Compound & Space group & Method & Result \\
\hline
cubic Ni$_{4}$Ag$_{3}$SrO$_{12}$ & Im-3 & r²SCAN+U & reflectance dip wavelength 690 nm; reflectance at the dip 24 % \\
CrSiF6 & P-1 & HSE06 & size of the largest magnetic moment inside any chromium atomic sphere 3.20 μB \\
orthorhombic Ga$_{6}$InZn & Pmm2 & r²SCAN & nearest-neighbour Zn–Ga distance 2.67 Å; shortest Ga–Ga distance 2.73 Å; shortest In–In distance 2.75 Å \\
tetragonal ordered BaTe$_{0.25}$Se$_{0.75}$ & I4/mmm & HSE06 & calculated minimum vertical gap between the valence and conduction bands 2.61 eV; calculated energy gap including spin-orbit interaction 2.40 eV; calculated minimum vertical band gap in the presence of SOC 2.40 eV \\
monoclinic Zn$_{2}$Au$_{5}$Sr$_{5}$ & C2/m & r²SCAN & interband imaginary permittivity ε″ at 0.5 eV 70; interband imaginary permittivity ε″ at 0.75 eV 46; interband imaginary permittivity ε″ at 1 eV 34; interband imaginary permittivity ε″ at 1.25 eV 23; interband imaginary permittivity ε″ at 1.5 eV 16; interband imaginary permittivity ε″ at 2 eV 8.6 \\
tetragonal SrCs$_{2}$H$_{4}$ & I4/mmm & r²SCAN with spin–orbit coupling & electronic band gap at the r2SCAN+SOC level 3.25 eV \\
Li3N-type Na$_{3}$N & - & r²SCAN & nearest-neighbour Na–N distance 2.36 Å; shortest Na–Na distance 2.54 Å \\
tetragonal InAu$_{2}$Dy$_{2}$ & P4/mbm & r²SCAN & mean Bader effective charge Q$_{B}$ of Dy 1.65 e; mean Bader effective charge Q$_{B}$ of Au -1.49 e; mean Bader effective charge Q$_{B}$ of In -0.32 e \\